Within RPBE//rev-vdW-DF2, the dissociation of adsorbed Si3H8 into adsorbed SiH3SiHSiH3 and H on the Cl-covered, Si-terminated NbSi2(10-12) surface (9.1 Cl nm⁻²) (A = 1.53 nm²) (remark: the layer has a lower arrangement that the search missed; the barrier may be too high, as the path starts above the reactants' lowest state; the surface itself rearranges; the layer rearranges into a higher form than its reference, and a lower one may exist; the search may have missed a lower arrangement of the layer; may include a further rebuilding of the surface) is found to have a transition-state energy relative to the gas-phase reactant of 3.05 eV.